{"formula": "baddeleyite-type HfO₂", "case": "substitutional Ti on the Hf site, isotropic average, with 1e20 neutral defects per cm³", "xc": "PBEsol (partly with r2SCAN force constants) + T-matrix and Boltzmann transport", "remark": "the same calculation in r2SCAN missed its lab check; the host's anharmonic force constants fit less well than usual", "phonon thermal conductivity at 300 K with mean free paths limited to 20 nm by boundary scattering [W/(m K)]": 5.05, "phonon thermal conductivity at 300 K with mean free paths limited to 100 nm by boundary scattering [W/(m K)]": 7.88, "phonon thermal conductivity at 300 K with mean free paths limited to 1000 nm by boundary scattering [W/(m K)]": 11.0}
{"formula": "L12 ZrPt3", "sg": "Pm-3m", "xc": "r2SCAN", "lattice parameter a [Å]": 4.022, "measured": "a = 3.99 Å"}
{"formula": "an adatom of Au on free-standing monolayer WS2 (2H) under 2% biaxial compression", "xc": "HSE06", "remark": "not checked against measurements", "neutral defect formation energy referenced to fcc Au [eV]": 2.54}
{"formula": "clean GaN(0001) 2x2, Ga adatom model", "case": "reaction H2O(g) → OH* + H* (dissociative adsorption; OH goes to the Ga rest atom and H to the Ga adatom) at an adatom and the nearest rest atom (bare Ga and bare Ga), lateral cell area of 1.05 nm²", "xc": "r2SCAN+rVV10", "difference in zero-point energy between the transition state and the adsorbed state [eV]": -0.17, "change in the transition-state energy on including ZPE, versus separated reactants [eV]": -0.07, "zero-point correction to E_ads before reaction [eV]": 0.10, "ZPE(product) − ZPE(separated reactants) [eV]": -0.02}
{"formula": "the aqueous cleavage of the Si-Si bond of SiH(SiH3)2-SiH3 (a cluster model of silicon) by HF with H3O⁺", "case": "3 further explicit waters, etchant at 1 mol/L, its parts already together, associative path", "xc": "PBE0-D3(BJ)/SMD//B3LYP-D4", "remark": "this method missed its lab check; the change with temperature is unreliable", "per-bond log10 TST rate (rate in s⁻¹) for 1 M preassociated etchant at T = 80 °C": -11.4}
{"formula": "amorphous oxide with a metal composition of In:Ga:Zn = 5:1:6", "case": "O atom (bonded to 3 In and 1 Zn; 3.21 Å from the defect) at an O vacancy holding one H (charge +1; as H on metal; the missing O was bonded to 1 In, 1 Ga and 2 Zn; nearest metals Zn at 1.9 Å, In at 2.0 Å, Ga at 2.9 Å, Zn at 3.5 Å and Zn at 3.6 Å)", "xc": "HSE06 on r2SCAN geometries", "remark": "such values missed their lab check; a learned potential made the glass; includes a lasting rearrangement of the glass; the sign means little, as η is near 1", "¹⁷O QCC (C_Q) [MHz]": -2.44}
{"formula": "SrAu₃Al₂", "sg": "Pnma, No. 62", "case": "r2SCAN-relaxed structure, b < c < a", "xc": "LAK", "G/A (ballistic) across (001) [×10¹⁵ S/m²]": 0.330, "G/A (ballistic) across (100) [×10¹⁵ S/m²]": 0.299, "G/A (ballistic) across (010) [×10¹⁵ S/m²]": 0.355, "G/A (ballistic) across (110) [×10¹⁵ S/m²]": 0.346, "G/A (ballistic) across (101) [×10¹⁵ S/m²]": 0.319, "G/A (ballistic) across (011) [×10¹⁵ S/m²]": 0.351}
{"formula": "ZrO₂:La,Ti (P21/c monoclinic), La on 12.5% and Ti on 6.25% of cation sites, compensating vacancies on 3.12% of O sites", "case": "fully relaxed, single Zr₂₆La₄Ti₂O₆₂ SQS", "xc": "r2SCAN+rVV10", "remark": "not checked against measurements", "VRH bulk modulus [GPa]": 178, "GH [GPa]": 77}
{"formula": "4H-SiC", "sg": "P6₃mc, No. 186", "case": "substitutional S on the Si site, 4H polytype, charge +2, on the Si site with 4 C at 1.88 to 1.89 Å, atom: C with 1 S at 1.80 Å and 3 Si at 1.95 to 1.96 Å, 1.8 Å from the defect", "xc": "r2SCAN", "net Bader charge on C in the ground state [e]": -1.87, "change in C Bader charge relative to the perfect crystal [e]": 0.86}
{"formula": "a-InGaZnO₄ (cooling rate 270 K/ps)", "case": "Ga atom (neighbours O at 1.81, 1.90, 1.93, 1.97 and 2.12 Å; nearest metal Ga at 2.86 Å), sample 5, generated by quenching, no defect introduced", "xc": "r2SCAN", "remark": "not checked against measurements; a learned potential made the glass", "initial-state Ga 1s core-level binding energy shift relative to the Ga average in the defect-free film [eV]": -0.37}
{"formula": "Al(CH₃)ClI/Al₃Sc(111) with mixed Al/Sc termination", "xc": "RPBE//rev-vdW-DF2", "remark": "the same calculation in rev-vdW-DF2 missed its lab check; some starts fell apart, so it may be short-lived", "energy of adsorption (negative = exothermic) [eV]": -1.08, "reaction energy of formation from solid aluminum and the gases CH₄, HCl, HI and H₂ [eV]": -2.40}
{"formula": "gaseous TaHCl4", "case": "name: tetrachlorohydridotantalum", "xc": "ωB97M-V without VV10//ωB97X-D3(BJ)", "remark": "not checked against measurements", "rotationally averaged electronic polarisability in the static limit [Å^3]": 15.1}
{"formula": "the reaction BO* → B* + O* on Si-terminated NbSi2(10-12)", "xc": "r2SCAN+rVV10//rev-vdW-DF2", "remark": "not checked against measurements; the surface itself rearranges", "ΔEr (each adsorbed species calculated separately) [eV]": -0.74}
{"formula": "bare Si(100), with buckled dimers (p(2×2))", "case": "C atom (bonded to 3 C and N) of intact adsorbed tBuNH2, coverage 0.85 per nm²", "xc": "r2SCAN ΔSCF on r2SCAN+rVV10 geometries", "C 1s core ionization energy (relative to the vacuum level of the surface with no adsorbate, calibrated using one experimental peak) [eV]": 292.03}
{"formula": "beta-Si3N4", "sg": "P63/m", "case": "interstitial Pt", "xc": "r2SCAN", "r_min(Pt–N), charge state q = +1 [Å]": 2.37, "r_min(Pt–N), charge state q = 0 [Å]": 2.36, "r_min(Pt–Si), charge state q = -2 [Å]": 2.47}
{"formula": "fcc Cu(001) / fcc Ir(001) interface", "case": "listed from the bottom up, coherent, strained by up to 3.8%, close-packed rows parallel", "xc": "r2SCAN", "remark": "this method missed its lab check; an idealized interface", "Wad of the Cu/Ir interface with Cu below [J/m2]": 4.60}